DFT results

DFT-r2SCAN run on Zr73Co27 glass (at.%) (remark: a learned potential made the glass) finished: harmonic phonon specific heat at 500 K = 0.297 J/(g K), harmonic phonon specific heat at 600 K = 0.298 J/(g K)
r2SCAN+rVV10 run on amorphous SiO0.21N1.19 (remark: a learned potential made the glass) finished: electronic dielectric constant = 3.89, static dielectric constant = 8.13
DFT-HSE06 run on amorphous N18.18O45.45Si36.36, In(Si) center, site-averaged (remark: this method failed its lab check in oxides; a learned potential made the glass; HSE06 spreads holes too much in silica) finished: acceptor ionization energy (-1/0) = 1.12 eV, acceptor level (-1/0) below Ec = 4.33 eV, double acceptor level (-2/-1) above Ev = 5.28 eV, double acceptor level (-2/-1) below Ec = 0.17 eV
r2SCAN+rVV10 run on amorphous Si24As22Te54 (remark: a learned potential made the glass) finished: dens. = 4.653 g/cm^3, Young's modulus E = 20.012 GPa, average CN = 2.737, avg. bond length = 2.549 Å, formation energy = 0.043 eV atom⁻¹